r²SCAN + SOC run on Pb2O3 (space group Cmcm), electron carriers finished: Seebeck coefficient at 900 K and a carrier concentration of 1e+18 cm⁻³ = -555 μV K⁻¹, Seebeck coefficient at 900 K and a carrier concentration of 1e+19 cm⁻³ = -362 μV K⁻¹, Seebeck coefficient at 900 K and a carrier concentration of 1e+20 cm⁻³ = -179 μV K⁻¹, Seebeck coefficient at 900 K and a carrier concentration of 1e+21 cm⁻³ = -74 μV K⁻¹
r²SCAN + SOC run on InGeTe3 (space group P-31m), electron carriers (remark: The undoped crystal's own electrons and holes change the coefficient by 10 μV/K or more up to 10¹⁸ per cm³ at 600 K and up to 10¹⁹ at 900 K, and the second set's often at heavier doping and lower temperature too. Those values hang on the gap, and on giving electrons and holes the same relaxation time. r2SCAN usually makes a gap too narrow. HSE06 gives these bands a gap of 0.78 eV) finished: Seebeck coefficient at 900 K and a carrier concentration of 1e+18 cm⁻³ = -167 μV K⁻¹, Seebeck coefficient at 900 K and a carrier concentration of 1e+19 cm⁻³ = -369 μV K⁻¹, Seebeck coefficient at 900 K and a carrier concentration of 1e+20 cm⁻³ = -246 μV K⁻¹, Seebeck coefficient at 900 K and a carrier concentration of 1e+21 cm⁻³ = -84 μV K⁻¹
HSE06 + SOC run on Sr2SnBiP (space group P2_1/m), holes finished: Seebeck coefficient at 900 K and a carrier concentration of 1e+18 cm⁻³ = -189 μV K⁻¹, Seebeck coefficient at 900 K and a carrier concentration of 1e+19 cm⁻³ = 135 μV K⁻¹, Seebeck coefficient at 900 K and a carrier concentration of 1e+20 cm⁻³ = 241 μV K⁻¹, Seebeck coefficient at 900 K and a carrier concentration of 1e+21 cm⁻³ = 86 μV K⁻¹
HSE06 + SOC run on Cd2TeSe (space group P-4m2), holes finished: Seebeck coefficient at 900 K and a carrier concentration of 1e+18 cm⁻³ = 630 μV K⁻¹, Seebeck coefficient at 900 K and a carrier concentration of 1e+19 cm⁻³ = 436 μV K⁻¹, Seebeck coefficient at 900 K and a carrier concentration of 1e+20 cm⁻³ = 249 μV K⁻¹, Seebeck coefficient at 900 K and a carrier concentration of 1e+21 cm⁻³ = 107 μV K⁻¹
r²SCAN + SOC run on Ca2Ta2O7 (space group C2/m), holes finished: Seebeck coefficient at 900 K and a carrier concentration of 1e+18 cm⁻³ = 857 μV K⁻¹, Seebeck coefficient at 900 K and a carrier concentration of 1e+19 cm⁻³ = 658 μV K⁻¹, Seebeck coefficient at 900 K and a carrier concentration of 1e+20 cm⁻³ = 461 μV K⁻¹, Seebeck coefficient at 900 K and a carrier concentration of 1e+21 cm⁻³ = 268 μV K⁻¹
HSE06 + SOC run on Rb2Hg2PdCl8 (space group C2/m), holes finished: Seebeck coefficient at 900 K and a carrier concentration of 1e+18 cm⁻³ = 747 μV K⁻¹, Seebeck coefficient at 900 K and a carrier concentration of 1e+19 cm⁻³ = 549 μV K⁻¹, Seebeck coefficient at 900 K and a carrier concentration of 1e+20 cm⁻³ = 350 μV K⁻¹, Seebeck coefficient at 900 K and a carrier concentration of 1e+21 cm⁻³ = 145 μV K⁻¹
HSE06 + SOC run on BaAg2GeS4 (space group I-42m), holes finished: Seebeck coefficient at 900 K and a carrier concentration of 1e+18 cm⁻³ = 574 μV K⁻¹, Seebeck coefficient at 900 K and a carrier concentration of 1e+19 cm⁻³ = 377 μV K⁻¹, Seebeck coefficient at 900 K and a carrier concentration of 1e+20 cm⁻³ = 194 μV K⁻¹, Seebeck coefficient at 900 K and a carrier concentration of 1e+21 cm⁻³ = 93 μV K⁻¹
HSE06 + SOC run on C10H24BrN2NaO5 (space group C2), holes (remark: The holes are so heavy that they may hop rather than move in bands, which the calculation assumes) finished: Seebeck coefficient at 900 K and a carrier concentration of 1e+18 cm⁻³ = 802 μV K⁻¹, Seebeck coefficient at 900 K and a carrier concentration of 1e+19 cm⁻³ = 604 μV K⁻¹, Seebeck coefficient at 900 K and a carrier concentration of 1e+20 cm⁻³ = 405 μV K⁻¹, Seebeck coefficient at 900 K and a carrier concentration of 1e+21 cm⁻³ = 202 μV K⁻¹
r²SCAN + SOC run on chalcopyrite CdSiAs2, holes finished: Seebeck coefficient at 900 K and a carrier concentration of 1e+18 cm⁻³ = 646 μV K⁻¹, Seebeck coefficient at 900 K and a carrier concentration of 1e+19 cm⁻³ = 453 μV K⁻¹, Seebeck coefficient at 900 K and a carrier concentration of 1e+20 cm⁻³ = 274 μV K⁻¹, Seebeck coefficient at 900 K and a carrier concentration of 1e+21 cm⁻³ = 131 μV K⁻¹
HSE06 + SOC run on MgHfO3 (space group R-3), holes finished: Seebeck coefficient at 900 K and a carrier concentration of 1e+18 cm⁻³ = 901 μV K⁻¹, Seebeck coefficient at 900 K and a carrier concentration of 1e+19 cm⁻³ = 703 μV K⁻¹, Seebeck coefficient at 900 K and a carrier concentration of 1e+20 cm⁻³ = 505 μV K⁻¹, Seebeck coefficient at 900 K and a carrier concentration of 1e+21 cm⁻³ = 306 μV K⁻¹
HSE06 + SOC run on Li7VN4 (space group P4_2/nmc), holes finished: Seebeck coefficient at 900 K and a carrier concentration of 1e+18 cm⁻³ = 677 μV K⁻¹, Seebeck coefficient at 900 K and a carrier concentration of 1e+19 cm⁻³ = 479 μV K⁻¹, Seebeck coefficient at 900 K and a carrier concentration of 1e+20 cm⁻³ = 286 μV K⁻¹, Seebeck coefficient at 900 K and a carrier concentration of 1e+21 cm⁻³ = 129 μV K⁻¹
HSE06 + SOC run on α-Zn3(PO4)2 (space group C2/c), holes finished: Seebeck coefficient at 900 K and a carrier concentration of 1e+18 cm⁻³ = 820 μV K⁻¹, Seebeck coefficient at 900 K and a carrier concentration of 1e+19 cm⁻³ = 621 μV K⁻¹, Seebeck coefficient at 900 K and a carrier concentration of 1e+20 cm⁻³ = 423 μV K⁻¹, Seebeck coefficient at 900 K and a carrier concentration of 1e+21 cm⁻³ = 230 μV K⁻¹
r²SCAN + SOC run on BaSnF6 (space group R-3), holes (remark: The holes are so heavy that they may hop rather than move in bands, which the calculation assumes) finished: Seebeck coefficient at 900 K and a carrier concentration of 1e+18 cm⁻³ = 959 μV K⁻¹, Seebeck coefficient at 900 K and a carrier concentration of 1e+19 cm⁻³ = 761 μV K⁻¹, Seebeck coefficient at 900 K and a carrier concentration of 1e+20 cm⁻³ = 562 μV K⁻¹, Seebeck coefficient at 900 K and a carrier concentration of 1e+21 cm⁻³ = 364 μV K⁻¹
r²SCAN + SOC run on DyTiO3Cl (space group C2/m), holes finished: Seebeck coefficient at 900 K and a carrier concentration of 1e+18 cm⁻³ = 835 μV K⁻¹, Seebeck coefficient at 900 K and a carrier concentration of 1e+19 cm⁻³ = 637 μV K⁻¹, Seebeck coefficient at 900 K and a carrier concentration of 1e+20 cm⁻³ = 439 μV K⁻¹, Seebeck coefficient at 900 K and a carrier concentration of 1e+21 cm⁻³ = 241 μV K⁻¹
r²SCAN + SOC run on stannite Cu2HgSnS4, holes (remark: The undoped crystal's own electrons and holes change the coefficient by 10 μV/K or more up to 10¹⁹ per cm³ at 300 K, up to 10²⁰ at 600 K and up to 10²⁰ at 900 K, and the second set's often at heavier doping and lower temperature too. Those values, of which some even have their sign reversed, hang on the gap, and on giving electrons and holes the same relaxation time. r2SCAN usually makes a gap too narrow. HSE06 gives these bands a gap of 0.70 eV) finished: Seebeck coefficient at 900 K and a carrier concentration of 1e+18 cm⁻³ = -43 μV K⁻¹, Seebeck coefficient at 900 K and a carrier concentration of 1e+19 cm⁻³ = -19 μV K⁻¹, Seebeck coefficient at 900 K and a carrier concentration of 1e+20 cm⁻³ = 180 μV K⁻¹, Seebeck coefficient at 900 K and a carrier concentration of 1e+21 cm⁻³ = 165 μV K⁻¹
r²SCAN + SOC run on leiteite ZnAs2O4, electron carriers finished: Seebeck coefficient at 900 K and a carrier concentration of 1e+18 cm⁻³ = -736 μV K⁻¹, Seebeck coefficient at 900 K and a carrier concentration of 1e+19 cm⁻³ = -538 μV K⁻¹, Seebeck coefficient at 900 K and a carrier concentration of 1e+20 cm⁻³ = -341 μV K⁻¹, Seebeck coefficient at 900 K and a carrier concentration of 1e+21 cm⁻³ = -158 μV K⁻¹
HSE06 + SOC run on In2GeS4 (space group Pnma), holes finished: Seebeck coefficient at 900 K and a carrier concentration of 1e+18 cm⁻³ = 654 μV K⁻¹, Seebeck coefficient at 900 K and a carrier concentration of 1e+19 cm⁻³ = 458 μV K⁻¹, Seebeck coefficient at 900 K and a carrier concentration of 1e+20 cm⁻³ = 263 μV K⁻¹, Seebeck coefficient at 900 K and a carrier concentration of 1e+21 cm⁻³ = 65 μV K⁻¹
HSE06 + SOC run on Li2UMo2O10 (space group P-1), holes (remark: The holes are so heavy that they may hop rather than move in bands, which the calculation assumes) finished: Seebeck coefficient at 900 K and a carrier concentration of 1e+18 cm⁻³ = 822 μV K⁻¹, Seebeck coefficient at 900 K and a carrier concentration of 1e+19 cm⁻³ = 624 μV K⁻¹, Seebeck coefficient at 900 K and a carrier concentration of 1e+20 cm⁻³ = 425 μV K⁻¹, Seebeck coefficient at 900 K and a carrier concentration of 1e+21 cm⁻³ = 224 μV K⁻¹
HSE06 + SOC run on Sb2S3 (space group C2/m), holes finished: Seebeck coefficient at 900 K and a carrier concentration of 1e+18 cm⁻³ = 733 μV K⁻¹, Seebeck coefficient at 900 K and a carrier concentration of 1e+19 cm⁻³ = 535 μV K⁻¹, Seebeck coefficient at 900 K and a carrier concentration of 1e+20 cm⁻³ = 337 μV K⁻¹, Seebeck coefficient at 900 K and a carrier concentration of 1e+21 cm⁻³ = 141 μV K⁻¹
HSE06 + SOC run on Ba3GeS5 (space group Pnma), holes finished: Seebeck coefficient at 900 K and a carrier concentration of 1e+18 cm⁻³ = 755 μV K⁻¹, Seebeck coefficient at 900 K and a carrier concentration of 1e+19 cm⁻³ = 556 μV K⁻¹, Seebeck coefficient at 900 K and a carrier concentration of 1e+20 cm⁻³ = 358 μV K⁻¹, Seebeck coefficient at 900 K and a carrier concentration of 1e+21 cm⁻³ = 164 μV K⁻¹
HSE06 + SOC run on ZrNiGe (space group Pnma), electrons finished: Seebeck coefficient at 900 K and a carrier concentration of 1e+18 cm⁻³ = -38 μV K⁻¹, Seebeck coefficient at 900 K and a carrier concentration of 1e+19 cm⁻³ = -38 μV K⁻¹, Seebeck coefficient at 900 K and a carrier concentration of 1e+20 cm⁻³ = -45 μV K⁻¹, Seebeck coefficient at 900 K and a carrier concentration of 1e+21 cm⁻³ = -83 μV K⁻¹
HSE06 + SOC run on Cs2SiP2 (space group Ibam), holes finished: Seebeck coefficient at 900 K and a carrier concentration of 1e+18 cm⁻³ = 654 μV K⁻¹, Seebeck coefficient at 900 K and a carrier concentration of 1e+19 cm⁻³ = 456 μV K⁻¹, Seebeck coefficient at 900 K and a carrier concentration of 1e+20 cm⁻³ = 264 μV K⁻¹, Seebeck coefficient at 900 K and a carrier concentration of 1e+21 cm⁻³ = 93 μV K⁻¹
HSE06 + SOC run on Ca2MgO3 (space group Immm), holes finished: Seebeck coefficient at 900 K and a carrier concentration of 1e+18 cm⁻³ = 795 μV K⁻¹, Seebeck coefficient at 900 K and a carrier concentration of 1e+19 cm⁻³ = 597 μV K⁻¹, Seebeck coefficient at 900 K and a carrier concentration of 1e+20 cm⁻³ = 400 μV K⁻¹, Seebeck coefficient at 900 K and a carrier concentration of 1e+21 cm⁻³ = 217 μV K⁻¹
r²SCAN + SOC run on PbZr3O7 (space group P21/m), electrons finished: Seebeck coefficient at 900 K and a carrier concentration of 1e+18 cm⁻³ = -664 μV K⁻¹, Seebeck coefficient at 900 K and a carrier concentration of 1e+19 cm⁻³ = -466 μV K⁻¹, Seebeck coefficient at 900 K and a carrier concentration of 1e+20 cm⁻³ = -270 μV K⁻¹, Seebeck coefficient at 900 K and a carrier concentration of 1e+21 cm⁻³ = -84 μV K⁻¹